Calculated properties

Crystal & System & Method & Remark & Result \\
\hline
bare Cu(110) & reaction Ru(tmm)(CO)3 → Ru(tmm)(CO)2* + CO* (Ru(tmm)(CO)3 = tricarbonyl(trimethylenemethane)ruthenium) at a full inhibitor layer of aniline (bound by aniline → C6H6N* + ½ H2; 3.7 per nm²), less one molecule per cell,, 1.08 nm² cell, gas at 10 Pa & transition-state theory on rev-vdW-DF2//r2SCAN+rVV10 & not checked against measurements; the inhibitors move aside, over an unknown barrier; the product can fall back, so it assumes a further step that takes 1 s; the top may be a constrained point on the way into the layer; with estimated vibrations & log10 of the net rate per site in s⁻¹ at 150 °C, for this reaction in the absence of competing ones -12.8; log10 of the net rate per site in s⁻¹ at 250 °C, for this reaction in the absence of competing ones -13.0; log10 of the net rate per site in s⁻¹ at 350 °C, for this reaction in the absence of competing ones -13.1 \\
amorphous Al2O3 with 7.2 × 10¹⁴ F atoms/cm² & methoxo(methyl)bis(methylcyclopentadienyl)hafnium adsorbed, supercell area of 2.22 nm² & transition-state theory on optB88-vdW//r2SCAN+rVV10 & not checked against measurements; one patch of a glass that a learned potential made; the slab has a lower form & Arrhenius parameter Ea of molecular desorption at 250 °C 2.19 eV; log10 of the first-order rate constant for molecular desorption in s⁻¹ at 150 °C -5.5; log10 of the first-order rate constant for molecular desorption in s⁻¹ at 250 °C -0.5; log10 of the first-order rate constant for molecular desorption in s⁻¹ at 350 °C 2.9; log10 of the first-order rate constant for molecular desorption in s⁻¹ at 450 °C 5.3 \\